First-principles data

[MACE-MPA-0+D3(BJ) (machine-learned potential)] AuK5O2Te in P4/mmm, #123, neutral Te antisite on the Au site, 36-atom supercell, referenced to the pure elements: ΔEf = -0.89 eV
[TM] AlAsGa3N3 in Pm, #6, Hg at the Ga position (site 4 of 6), sublattice concentration 1/12: D(E) averaged from about 0.4 eV below to about 0.4 eV above EF = 0.047 states/eV per atom
[DFT (LDA)] Nb2NiPt in P4/mmm, #123: D(E) averaged from about 0.4 eV below to about 0.4 eV above EF = 0.744 states/eV per atom
[DFT (r2SCAN)] ordered In2Se0.5S0.5 in C2/m, #12: D(E) averaged from about 0.4 eV below to about 0.4 eV above EF = 0.235 states/eV per atom
[hybrid DFT (HSE06)] In3GaAs2Sb2 in Pmm2, Te substituting for Sb, 1 in 8 (remark: doubtful: it includes the strain energy of another functional's geometry): ΔE_sub = 0.06 eV
[DFT-PBEsol] Ba2GeO2S2 in P21/m, #11: elastic-constant Debye temperature TD = 253.3 K
[hybrid DFT (HSE06)] FeO2Pt, (11-20)-oriented film, thickness: approx. 8 Å, indexing: ordered cell, substitution: Cr for outermost Fe (remark: doubtful): electron work function = 3.96 eV
[TM] Hf2N in P-3m1, (10-10) surface, 8.3 Å film: D(E) averaged from about 0.2 eV below to about 0.2 eV above EF = 1.133 states/eV per atom
[DFT-PBEsol] Fe7Ir in I4/mmm, #139, neutral Fe-site vacancy (site 2 of 3), 32-atom host supercell: D(E) averaged from about 0.4 eV below to about 0.4 eV above EF = 0.977 states/eV per atom, spin polarisation of the electronic states near the Fermi level = 15.01 %, total spin moment per cell = 66.61 μB, largest local magnetic moment (spin contribution) = 2.546 μB
[MACE-MPA-0 (machine-learned potential)] ZrTi4Fe5 in P4/mmm: C44 = 59.80 GPa, Voigt-Reuss-Hill Poisson ratio ν_VRH = 0.304, vL (polycrystal) = 6.322 km/s, transverse elastic wave velocity in the polycrystal = 3.356 km/s, elastic-constant Debye temperature TD = 468.8 K
[SevenNet-0 (machine-learned potential)] NiCu7 in P2/m, neutral Cu vacancy (site 3 of 5), 32-atom cell, Ni-rich: ΔEf = 1.04 eV
[r2SCAN+rVV10] MnNi5 in Fmmm, Cr substituting for Mn (site 1 of 2), 1 in 8 (remark: doubtful): D(E) averaged from about 0.4 eV below to about 0.4 eV above EF = 1.038 states/eV per atom, spin polarisation of the electronic states near the Fermi level = -63.73 %, total spin moment per cell = 22.43 μB, largest local magnetic moment (spin contribution) = 3.606 μB